We ran r2SCAN ΔSCF on r2SCAN+rVV10 geometries on a surface Zr atom (bonded to 6 O, and to Cl of the adsorbate; 1.6 Å below the adsorbate-free surface's top heavy atom) beside the adsorbed product of the step O-H* + SiH2Cl2 → O-SiH2Cl* + HCl on hydroxylated (-111) face of monoclinic-phase ZrO₂ bearing 4.5 bridging OH groups per square nanometer (0.75 nm⁻² coverage) (remark: its lab check passed, but had no case like this; the product may have lower forms; less sure for a transition metal in a compound) and found that its Zr 3d5/2 CLS relative to the substrate component is 0.01 eV, its initial-state contribution to the Zr 3d5/2 core-level shift relative to the substrate peak is -0.07 eV and its final-state contribution to the Zr 3d5/2 core-level shift relative to the substrate peak is 0.08 eV.

When the removal of one surface atom as GeO(g) on initially bare Si0.5Ge0.5(100), with buckled dimers (p(2×2)), after adsorbing 3.3 O per nm² (1.23 nm² cell) is calculated with rev-vdW-DF2//r2SCAN+rVV10 (remark: not checked against measurements; a rebuilt layer, which a real surface needn't reach; an upper bound; one random arrangement of the alloy), the removal energy at the easiest site found, with any ligands taken from the surface is 4.04 eV.

We ran rev-vdW-DF2 on r2SCAN+rVV10 geometries on the reaction Si-O + CH3OH → Si-OCH3 + H-O of one molecule with one Si-O bond in organosilicate glass (SiCOH) with 25% of its bridges as Si-CH₂-Si (Si₃₂C₁₆O₄₈H₃₂ model) (for the bond with the lowest-energy transition state found) (remark: barely checked against measurements; the glass is a bond-switching model; probably about 0.2 eV too low, to judge by coupled cluster on molecules) and found that its barrier height from the molecule's lowest-energy configuration adjacent to the bond is 1.19 eV.

We ran DFT (r2SCAN) on interstitial N in B-Nb2O5 (C2/c) (remark: the spin is unsure; a lower state may be missing; this charge state isn't settled) and found that its N local moment for q = 0 (PAW sphere) is 0.34 μB.

We ran HSE06 ΔSCF on r2SCAN+rVV10 geometries on a surface Hf atom (bonded to 4 O and 2 F, and to F of the adsorbate; 1.0 Å below the adsorbate-free surface's top heavy atom) beside intact adsorbed BF3 on monoclinic HfO₂ with a fluorinated (001) face carrying bridging fluorine at an areal density of 7.6 nm⁻² (0.95 nm⁻² coverage) (remark: its lab check passed, but had no case like this; one of several forms of this termination; the surface is metastable, as it has a lower form; less sure for a transition metal in a compound) and found that its Hf 4f7/2 CLS relative to the substrate component is 0.31 eV.

We ran r2SCAN+rVV10 on an F atom (bonded to C; one of 6 alike) of intact adsorbed hexafluoroacetylacetone (enol) on bare Ta(110) (coverage 0.81 per nm²) and found that its F–C bond length is 1.34 Å and its height relative to the topmost heavy atom of the surface before adsorption is 3.5 Å.

When the transition state of the gas-phase protolysis MgCp2 + CH3OH → Mg(CH3O)Cp + CpH (singlet path) is calculated with ωB97X-D3(BJ), the r_Mg–C (breaking bond) is 2.47 Å, the Mayer bond order of the scissile magnesium–carbon bond is 0.64, the r_H–O (breaking bond) is 1.43 Å, the Mayer bond order of the scissile hydrogen–oxygen bond is 0.24, the bond-forming Mg···O distance is 1.90 Å and the MBO of the forming Mg–O bond is 0.52.

When the etch step (*Ge)GeF3 + HCl(g) → *GeH + GeClF3(g) (HCl breaking the last Ge-Ge back bond; once the site has reacted with 2 HF) on H-Ge(111) surface with each top Ge atom singly terminated (cell area 1.25 nm²) is calculated with transition-state theory on rev-vdW-DF2//r2SCAN+rVV10 (remark: r2SCAN+rVV10 missed its lab check on barriers), the log base 10 of the number of barrier crossings per second per open site from the gas at 25 °C and 1 Torr is -14.6, the log base 10 of the number of barrier crossings per second per open site from the gas at 250 °C and 1 Torr is -6.9, the log base 10 of the number of barrier crossings per second per open site from the gas at 600 °C and 1 Torr is -2.7, the log10(k/s⁻¹) for barrier crossing from the adsorbed state at 25 °C is -9.8, the log10(k/s⁻¹) for barrier crossing from the adsorbed state at 250 °C is -0.3 and the log10(k/s⁻¹) for barrier crossing from the adsorbed state at 600 °C is 4.8.

We ran HISS on a Ge dangling bond back-bonded to three O atoms near the GeO₂/Ge(001) interface (3.7 Å into the amorphous GeO2 from interface 2, total charge 0, reaction: Ge-Cl + H2O → Ge-OH + HCl) (remark: one path at one site in one model; not checked against measurements) and found that its barrier for the forward reaction is 0.72 eV, its reverse activation energy is 1.15 eV and its energy of reaction (final minus initial state) is -0.43 eV.

We ran HSE06 on r2SCAN+rVV10 geometries on Hf₀.₅Zr₀.₅O₂:Ba (Pca2₁, 6.25% cation-site substitution, 3.12% of O sites vacant for charge balance) (uniform cation-plane-crossing switching path through Pbcm (oxygen crosses), (001) film, ε_biax = -2%, one quasirandom Hf₁₅Zr₁₅Ba₂O₆₂ cell) and found that its calculated band gap (at the transition state) is 5.13 eV.

When an N atom (bonded to 3 Si at 1.71 to 1.89 Å; 2.4 Å from the defect's centre; 1.1 Å into the amorphous SiO2 from the interface at the Si face (0001) of 4H-SiC) at interstitial H (charge -1; 2.1 Å into the amorphous SiO2 from the interface at the Si face (0001) of 4H-SiC) in a stack of 4H-SiC with a nitrided SiO₂ dielectric on its polar faces is calculated with HSE06 ΔSCF (remark: atoms' shifts narrowly missed their lab check; one small model of the interface), the binding-energy separation between the N 1s core level and the 4H-SiC VBM (calibrated with one measured line) is 394.36 eV.

We ran rev-vdW-DF2 on the band of the O-H stretch of hydrogen-bonded OH bonded to Si (one mode per cell) at the reacting site after the step O-H* + HfCl4 → O-HfCl3* + HCl on Si(111) with each topmost Si atom capped by a single OH group (1.2 nm² surface cell) (remark: not checked against measurements; an idealized termination; the product may have lower forms) and found that its per-cell infrared absorption intensity for light polarized normal to the surface is 96 km/mol.

We ran transition-state theory on HSE06-D3(BJ)//r2SCAN+rVV10 on the reaction O-H* + SiH3(NiPr2) → O-SiH3* + HNiPr2 (first ligand exchange) on GaN(0001):OH/H₂O (3:1 over the surface Ga atoms) (1.05 nm² supercell) (remark: r2SCAN+rVV10 missed its lab check on barriers; other bonds change too; the polar slab has an unscreened field; this method's largest rise lies between other states) and found that its log₁₀ of the first-order rate constant for crossing the barrier from an intermediate, in s⁻¹, at 100 °C is 9.5, its log₁₀ of the first-order rate constant for crossing the barrier from an intermediate, in s⁻¹, at 200 °C is 10.1, its log₁₀ of the first-order rate constant for crossing the barrier from an intermediate, in s⁻¹, at 300 °C is 10.5 and its log₁₀ of the first-order rate constant for crossing the barrier from an intermediate, in s⁻¹, at 400 °C is 10.8.

We ran ωB97X-D3(BJ) on the gas-phase ligand exchange Ta((CH3)3CN)(N(CH3)2)3 + SiH2Cl2 → TaH((CH3)3CN)(N(CH3)2)2 + SiHCl2N(CH3)2 and found that its S(products) − S(reactants) at 298 K and 1 bar is 34.6 J/(mol K) and its vibrational zero-point term in ΔrH is -0.8 kJ mol⁻¹.

When lanthanum diffusion via vacancies in Ti₃SiC₂ (P6₃/mmc) (replacing silicon, with a silicon-site vacancy as its partner) is calculated with optB86b-vdW on r2SCAN geometries (remark: the same calculation in r2SCAN missed its lab check), the activation energy of diffusion at a fixed vacancy concentration is 0.76 eV.

When Si on Y's site in cubic Y2O3 (Ia-3) (charge +2, C1 but nearly C2 symmetry, local vibrational mode: the 3rd highest of 4) is calculated with HSE06 at r2SCAN's lattice (remark: its lab check passed, but had no case like this), the harmonic wavenumber ν̃ is 770 1/cm.

We ran DFT (r2SCAN) on an O atom (bonded to 2 In and 1 Ga; 3.88 Å from the defect) at interstitial H (charge +1; as a hydroxyl; nearest metals In at 2.5 Å, In at 2.6 Å, In at 2.6 Å, In at 2.7 Å and In at 3.2 Å) in amorphous indium gallium zinc oxide with an atomic ratio of In:Ga:Zn = 10:1:1 (remark: such values missed their lab check; a learned potential made the glass) and found that its ¹⁷O quadrupole coupling C_Q (eQV_zz/h) is 4.11 MHz and its electric-field-gradient (EFG) asymmetry η is 0.57.

When the (Sn_Ga + V_Ga) complex in InGaZnO₄ (P2/m) (cation-ordered cell, M = 2 μB at charge 0, M = 1 μB at charge -1) is calculated with hybrid DFT (HSE06) (remark: one charge is never the lowest (negative U); the spin is unsure; such energies were too low in their lab check), the vertical transition energy for radiative electron capture, initial charge state 0 is 0.81 eV, the vertical photoionisation energy for electron release from charge state -1 is 2.74 eV, the Eem for hole capture at q = -1 (vertical, if radiative) is 0.28 eV and the vertical hole photoionization energy of the defect in charge state 0 is 2.21 eV.

We ran harmonic transition-state theory on optB88-vdW//rev-vdW-DF2 on CH₃OH* → CH₃O* + H* on Ru(0001) precovered with 2.9 PF₃/nm² (supercell area of 1.02 nm²) (remark: the same calculation in rev-vdW-DF2 missed its lab check on clean surfaces' barriers; any barrier to entering the layer is left out) and found that its decadic logarithm of the reactive sticking coefficient at 300 °C in the absence of blocking by the layer is -1.8.

When an O atom (bonded to 3 Ga at 1.91 to 1.95 Å; 0.3 Å from the defect's centre; 1.4 Å into the GaN from the interface at the Ga face (0001) of GaN) at an N vacancy (charge -1; 1.3 Å into the GaN from the interface at the Ga face (0001) of GaN) in a stack of SiO₂/GaN (polar faces) is calculated with hybrid DFT (HSE06) (remark: one small model of the interface; atoms move off their sites), the IAO atomic charge of oxygen in the electronic ground state is -0.73 e.

We ran r2SCAN+rVV10 on a lone Sb ad-atom on W(100) (remark: the slab's magnetism may be an artefact) and found that its minimum adatom–W distance in the ground-state adsorption geometry is 2.81 Å, its adsorption height at the most stable site, measured from the clean surface's topmost atom is 1.61 Å, its q_Bader at the most stable adsorption site is -0.59 e and its abs(ms) of the adatom from Hirshfeld partitioning, lowest-energy adsorption site is 0.00 μB.

When an O atom (bonded to 4 In; 3.80 Å from the defect) at an O vacancy holding one H (charge -1; as H on metal; the missing O was bonded to 4 In; nearest metals In at 1.9 Å, In at 1.9 Å, In at 2.2 Å, In at 2.7 Å and In at 3.9 Å) in amorphous indium gallium zinc oxide with an atomic ratio of In:Ga:Zn = 4:1:1 is calculated with HSE06 on r2SCAN geometries (remark: such values missed their lab check; a learned potential made the glass; it may ionize in a larger cell; metals trap two of the electrons, and in HSE06 such forms are almost never as stable as charge +1), the ¹⁷O quadrupole coupling C_Q (eQV_zz/h) is 2.06 MHz.

We ran HISS on B on Si's site next to Ge on Si's site in alpha-quartz SiO2 (P3221) (net spin 1 μB at charge -2 and 0 μB at charge -3, in a metastable form at charge -2) (remark: it has rearranged away from the named sites; one charge is never the lowest (negative U); the pair isn't bound at some charges; an unsure charge correction; such values missed their lab check) and found that its PL FWHM (0 K, electron capture, initial charge -2) is 0.71 eV and its luminescence band width at 0 K for capture of a hole by the defect with charge -3 is 0.66 eV.

We ran r2SCAN+rVV10 on the etch step CH3Cl(g) → CH3 (on 1 Al and 2 Ru) + Cl (on 2 Ru) (CH3Cl breaking its C-Cl bond) on clean RuAl(110) surface (1.00 nm² supercell) (remark: not checked against measurements; its electronic state is in doubt; r2SCAN+rVV10's magnetism here may be an artefact) and found that its reverse activation energy is 2.37 eV.